Calculated properties

With HSE06-D3(BJ)//r²SCAN+rVV10 with a ωB97M-V cluster correction, we obtain for the reaction Si2H6(g) → SiH3* + SiH3* (dissociative adsorption) at the two atoms of one dimer (bare Ge and bare Ge) on otherwise Cl-saturated Ge(001)(2×1) (surface supercell of 2.56 nm²) (remark: not checked against measurements) a precursor-state adsorption energy before reaction (negative = bound) of -1.03 eV and a reaction energy from separated reactants to product of -2.37 eV. Calculations on the reaction HfCl4 → HfCl3* + Cl* (dissociative adsorption) on bare (0001) surface of α-Al2O3 (surface supercell of 1.37 nm²) with rev-vdW-DF2//r²SCAN+rVV10 (remark: not checked against measurements) yield a precursor-state adsorption energy before reaction (negative = bound) of -3.94 eV, a reaction energy from separated reactants to product of -3.74 eV and a reaction energy relative to the separated reactants, product at the best site found of -4.07 eV. Calculations on the reaction SiH4(g) → SiH3* + H* (dissociative adsorption; SiH3 goes to the N atom and H to the Ga atom) at two bonded surface atoms (bare Ga and bare N) on clean GaN(10-10) surface (surface supercell of 1.32 nm²) with RPBE//r²SCAN+rVV10 (remark: not checked against measurements) yield a precursor-state adsorption energy before reaction (negative = bound) of 0.05 eV and a reaction energy from separated reactants to product of -1.61 eV. Calculations on the etch step (*O)3HfF + H2O(g) → (*O)2HfF(OH)···*OH (H2O adding across the Hf-O back bond; Hf in place of the reacting Si atom) on α-cristobalite SiO2(101) with 4.9 single silanols per nm² (1.63 nm² cell) with rev-vdW-DF2//r²SCAN+rVV10 (remark: not checked against measurements) yield an adsorption energy of the pre-reaction complex (negative if exothermic) of -1.02 eV, a product energy relative to the separated reactants of -0.30 eV and a reaction energy at the most favourable site found (product relative to separated reactants) of -0.71 eV. With HSE06-D3(BJ)//r²SCAN+rVV10, we obtain for the reaction GeH4(g) → GeH3* + H* (dissociative adsorption) at the two atoms of one dimer (bare Ge and bare Ge) on clean Si(001)-2×1, with its top layer of Ge (2.36 nm² cell) (remark: not checked against measurements) a precursor-state adsorption energy before reaction (negative = bound) of -0.46 eV and a reaction energy from separated reactants to product of -1.81 eV. Calculations on the reaction SiH3CH3(g) → SiH3* + CH3* (dissociative adsorption) at two bonded surface atoms (bare Si and bare Si) on H-terminated Si(110) except at the reaction site (surface supercell of 1.25 nm²) with rev-vdW-DF2//r²SCAN+rVV10 (remark: not checked against measurements) yield a precursor-state adsorption energy before reaction (negative = bound) of -0.48 eV and a reaction energy from separated reactants to product of -2.13 eV. Calculations on the reaction NH3(g) → NH2* + H* (dissociative adsorption; NH2 goes to the Si atom and H to the C atom) at an atom of a step's edge and the lower terrace's nearest (bare Si and bare C) on 4H-polytype SiC, (000-1) surface with bilayer steps, remaining dangling bonds terminated by H (surface supercell of 2.62 nm²) with r²SCAN+rVV10 (remark: not checked against measurements) yield a precursor-state adsorption energy before reaction (negative = bound) of -0.19 eV and a reaction energy from separated reactants to product of -3.95 eV. Calculations on the ligand transfer O* + NbF5 → O-NbF4* + F*, which hands F to a top In atom (originally bonded to 5 O) on pristine bixbyite In2O3(111) surface (cell area 1.78 nm²) with r²SCAN+rVV10 (remark: not checked against measurements) yield an adsorption energy of the unreacted molecule (negative = exothermic) of -2.57 eV, a reaction energy relative to the separated reactants of -2.11 eV and a reaction energy relative to the separated reactants, at the most favorable site found of -2.17 eV. With HSE06-D3(BJ)//r²SCAN+rVV10, we obtain for the reaction Zn(CH3)2(g) → ZnCH3* + CH3* (dissociative adsorption; ZnCH3 goes to the As atom and CH3 to the Al atom) at two bonded surface atoms (bare Al and bare As) on clean AlAs(110) surface (surface supercell of 1.36 nm²) (remark: not checked against measurements) a precursor-state adsorption energy before reaction (negative = bound) of -1.61 eV and a reaction energy from separated reactants to product of -1.73 eV. Calculations on the reaction O-H* + Si2Cl6 → O-Si(SiCl3)Cl2* + HCl (first ligand exchange; SiCl3 = trichlorosilyl) on hydroxylated monoclinic HfO2(001) with 7.6 bridging OH/nm² (surface supercell of 1.06 nm²) with RPBE//r²SCAN+rVV10 (remark: not checked against measurements) yield a precursor-state adsorption energy before reaction (negative = bound) of 0.25 eV and a reaction energy from separated reactants to separated products, best site found of 0.14 eV. Calculations on the reaction O-ZrCl3* + H2O → O-ZrCl2(OH)* + HCl (co-reactant's ligand exchange; following O-H* + ZrCl4 → O-ZrCl3* + HCl; the grafted Zr is bonded to one O and one OH of the surface) on OH-covered a-InGaZnO4 with 6.9 OH nm⁻² (surface supercell of 1.16 nm²) with r²SCAN+rVV10 (remark: not checked against measurements; one patch of a glass that a learned potential made; the reference surface relaxed to a lower form) yield a precursor-state adsorption energy before reaction (negative = bound) of -0.93 eV and a reaction energy from separated reactants to separated products, best site found of 0.41 eV. Calculations on the ligand transfer F* + SiCl2(CH3)2 → Cl* + SiFCl(CH3)2, which hands Cl to a top Zr atom (originally bonded to 5 F and 3 O) on fluorinated (-111) facet of m-ZrO2 carrying 18.0 F per square nanometre (cell area 1.33 nm²) with ωB97M-V//r²SCAN+rVV10 (remark: not checked against measurements; the starting site has a lower form; the surface is metastable, as it has a lower form) yield an adsorption energy of the unreacted molecule (negative = exothermic) of -0.61 eV, a ΔE from separated reactants to adsorbed products, prior to desorption of -0.56 eV and an overall reaction energy for the lowest-energy surface structure found, separated reactants to separated products of -0.06 eV.